Crystal, Method, Remark, n-type Schottky barrier height [eV], p-type Schottky barrier height [eV]
cubic NbN(100)/AlGaAs₂(112) [zincblende (110)] interface, r2SCAN+rVV10 with HSE06 band edges, this method failed a lab check: a barrier's change between two metals on one substrate, 1.10, 0.65